DFT results

InCu3O2 (indium copper oxide) in Pccm, V_{O}^{0} center, 24-atom host supercell
functional: vdW-DF
electronic DOS in a window of about ±0.4 eV centered on the Fermi energy: 0.179 states/eV per atom